Simulation summary

MnAu5 (Pmmn), no spin
functional: GGA-PBEsol
remark: doubtful: it relaxed to a cell whose proportions differ from the given one's by over 8%
DOS near E_F (about ±0.4 eV): 1.369 states/eV per atom
energy difference ΔE with respect to the ferromagnetically initialised state: 1912 meV per Mn atom

L12 Fe3Ga
functional: GGA-PBEsol
c12: 174.0 GPa
c44: 134.7 GPa
maximum site-projected spin moment: 2.309 Bohr magnetons
polycrystalline Poisson's ratio ν (Hill average): 0.341
experimental value: Fe3Ga (Fm-3m): ordered moment = 1.5 μB (for Fe, 298 K, site A)

NbPtS2Se2 (Pm), at 3 GPa
functional: GFN1-xTB (tight binding)
remark: doubtful: it relaxed to a cell whose proportions differ from the given one's by over 8%
DOS near E_F (about ±0.2 eV): 0.623 states/eV per atom

ZnAl2SnO6 (R3), R3 configuration, 77% heteroatomic pairs
functional: SevenNet-l3i5 (machine-learned potential)
bulk modulus K: 185 GPa

WMnFeGa (P-43m)
functional: AM05
volume: 12.2 Å³ per atom

ZnAc2O4 (I4/mmm), +1% biaxial strain in the (001) plane
functional: AK13
electron effective mass m*: 0.62 m_e

ZnWS4 (P2/c)
functional: PET-OMAD-S (machine-learned potential)
remark: without LO-TO splitting
highest-frequency Γ mode without LO–TO splitting: 440 cm-1

YBa2Ag3O6 (P4/mmm)
functional: MACE-MPA-0 (machine-learned potential)
volume: 17.9 Å³ per atom

VPd6Au2 (C2/m)
functional: GGA-PBEsol
theoretical density: 13.47 g/cm3
average distance from each atom to its closest neighbor: 2.697 Å
unit-cell edge length a: 8.709 Å
cell length b: 3.922 Å
c-axis lattice parameter: 8.233 Å
conventional-cell β: 108.3 degrees

NaCdI3 (R-3)
functional: HSE
unit-cell edge length a: 7.717 Å
c-axis lattice parameter: 21.64 Å
theoretical density: 4.608 g/cm3
average distance from each atom to its closest neighbor: 3.024 Å
d_min(Cd–first shell): 2.988 Å
distance from cadmium to the furthest atom in its first coordination sphere: 3.039 Å

CsUZrTe5 (Pmma), shear strain of +0.75% between the [001] and [010] directions
functional: PBEsol+D3(BJ)-ATM
DOS near E_F (about ±0.4 eV): 0.884 states/eV per atom
spin polarization P close to the Fermi level: 69.16 %
maximum site-projected spin moment: 1.785 Bohr magnetons

HfGa2F8 (C2/m)
functional: HSE
remark: doubtful: it includes the strain energy of another functional's geometry
formation enthalpy: -3.11 eV per atom

TaNbPd3 (P4mm), fixed TaNbNi3 cell
functional: GGA-PBEsol
calculated E_g: 0.00 eV

C14H14PtO16 (P-1)
functional: HSE
remark: doubtful
hole effective mass m_h* harmonically averaged over directions: 4.803 m_e

Mn3Ir4Ga (Pmmm), -2.4% biaxial strain in the (001) plane, other dimensions held
functional: GGA-PBEsol
remark: doubtful
total magnetic moment per atom: 0.42 μ_B/atom

In3GaTe4 (Pmmm)
functional: LDA
remark: doubtful: it includes the strain energy of another functional's geometry
formation enthalpy: -0.28 eV per atom

AlGaTe2 (Cm), +1.5% (001) biaxial strain
functional: LDA
hole effective mass m_h* harmonically averaged over directions: 0.229 m_e

Ir4CuAuZn6 (C2/m), C2/m ordered phase
functional: HSE
remark: doubtful
DOS near E_F (about ±0.4 eV): 0.171 states/eV per atom

Zn3SSe2 (P3m1)
functional: HSE
remark: doubtful: it includes the strain energy of another functional's geometry
formation enthalpy: -0.88 eV per atom

Sn2ZrO4 (P42/mbc)
functional: HSE
formation enthalpy: -2.18 eV per atom

PbGeTeO6 (P-6c2)
functional: SevenNet-l3i5 (machine-learned potential)
c44: 27.05 GPa
polycrystalline Poisson's ratio ν (Hill average): 0.323
longitudinal wave speed c_L in a polycrystal: 4.868 km/s
shear sound speed (polycrystalline): 2.489 km/s
Debye temperature from elastic wave velocities: 342.4 K

MnFe6Ge6 (P6/mmm), uniaxial strain ε = +2% along [11-20]
functional: r²SCAN
volume: 13.7 Å³ per atom

WMo2S2Se4 (Cm)
functional: r2SCAN+D3(BJ)
volume: 19.6 Å³ per atom

CdMg4Se3Te2 (Cm)
functional: r²SCAN
theoretical density: 3.963 g/cm3
average distance from each atom to its closest neighbor: 2.632 Å
unit-cell edge length a: 14.46 Å
cell length b: 4.380 Å
c-axis lattice parameter: 10.71 Å
conventional-cell β: 119.9 degrees

InPbIO6 (P312)
functional: HSE
electron effective mass m*: 0.45 m_e

AgPtCu2 (P2/c), -1% (001) biaxial strain
functional: GGA-PBEsol
volume: 13.6 Å³ per atom

MgMnSe2 (P4/mmm)
functional: LDA
remark: not the ground state
volume: 18.4 Å³ per atom

indium oxide (In2O3) (Cmc2_1), +3% (001) biaxial strain
functional: r²SCAN
calculated smallest valence-to-conduction band gap at the same k-point: 1.533 eV
experimental value: In2O3 (Ia-3): optical gap = 3.75 eV (direct, undoped)

Rb2InBiBr6 (R3)
functional: PBE0
calculated E_g: 2.93 eV

Mn3Co2PtIr2 (Fmm2)
functional: GGA-PBEsol
remark: not the ground state
total magnetic moment per atom: 0.00 μ_B/atom

tricobalt nitride (Co3N) (P6_322), +1.6% (10-10) biaxial strain, out-of-plane dimension fixed
functional: HSEsol
total magnetic moment per atom: 1.00 μ_B/atom

LiHg2TlTe4 (Ama2)
functional: r²SCAN
remark: doubtful: it includes the strain energy of another functional's geometry
formation enthalpy: -0.39 eV per atom